Simulation summary

With r2SCAN's bands fitted to HSE06's (with spin-orbit coupling), we obtain for RbK2Au3As2 (R-3m) an Eg used (HSE06+SOC, < 0 for band overlap) of 1.17 eV.
Calculations on ZrCl2 (C2/m) (temperature: 600, bands: hse06, doping: 20) with r2SCAN's bands fitted to HSE06's (with spin-orbit coupling) yield an Eg used (HSE06+SOC, < 0 for band overlap) of 1.02 eV.
Calculations on Au3TaTe4 (P-43m) (temperature: 300, bands: hse06, doping: 19) with r2SCAN's bands fitted to HSE06's (with spin-orbit coupling) yield an Eg used (HSE06+SOC, < 0 for band overlap) of 1.68 eV.
With r2SCAN's bands fitted to HSE06's (with spin-orbit coupling), we obtain for CsH (Cmcm) (temperature: 600, bands: hse06, doping: 20) an Eg used (HSE06+SOC, < 0 for band overlap) of 3.47 eV.
With r2SCAN's bands fitted to HSE06's (with spin-orbit coupling), we obtain for KTaTe2 (P6_3/mmc) (temperature: 600, bands: hse06, doping: 20) an Eg used (HSE06+SOC, < 0 for band overlap) of 0.74 eV.
Calculations on Li2MgH4 (Pbam) with r2SCAN's bands fitted to HSE06's (with spin-orbit coupling) yield an Eg used (HSE06+SOC, < 0 for band overlap) of 4.56 eV.
Calculations on RbKCu2H4 (P2/c) with r2SCAN's bands fitted to HSE06's (with spin-orbit coupling) yield an Eg used (HSE06+SOC, < 0 for band overlap) of 2.46 eV.
With r2SCAN's bands fitted to HSE06's (with spin-orbit coupling), we obtain for In3AsTe3 (R3m) (temperature: 300, bands: hse06, doping: 19) an Eg used (HSE06+SOC, < 0 for band overlap) of 1.31 eV.
With r2SCAN's bands fitted to HSE06's (with spin-orbit coupling), we obtain for CuNbN2 (R-3m) (temperature: 600, bands: hse06, doping: 21) an Eg used (HSE06+SOC, < 0 for band overlap) of 1.12 eV.
Calculations on K2MgH4 (I4/mmm) (temperature: 600, bands: hse06, doping: 21) with r2SCAN's bands fitted to HSE06's (with spin-orbit coupling) yield an Eg used (HSE06+SOC, < 0 for band overlap) of 4.50 eV.
Calculations on Ca3NbON3 (R3m) (temperature: 600, bands: hse06, doping: 21) with r2SCAN's bands fitted to HSE06's (with spin-orbit coupling) yield an Eg used (HSE06+SOC, < 0 for band overlap) of 2.93 eV.
With r2SCAN's bands fitted to HSE06's (with spin-orbit coupling), we obtain for KNa2Cu3Sb2 (R-3m) (temperature: 600, bands: hse06, doping: 20) an Eg used (HSE06+SOC, < 0 for band overlap) of 1.03 eV.
With r2SCAN's bands fitted to HSE06's (with spin-orbit coupling), we obtain for Bi2S3 (R-3m) (temperature: 300, bands: hse06, doping: 19) an Eg used (HSE06+SOC, < 0 for band overlap) of 0.70 eV.
With r2SCAN's bands fitted to HSE06's (with spin-orbit coupling), we obtain for ZrCl4 (Cmmm) (temperature: 600, bands: hse06, doping: 20) an Eg used (HSE06+SOC, < 0 for band overlap) of 3.25 eV.
Calculations on YTeCl (Pmmn) (temperature: 600, bands: hse06, doping: 20) with r2SCAN's bands fitted to HSE06's (with spin-orbit coupling) yield an Eg used (HSE06+SOC, < 0 for band overlap) of 1.78 eV.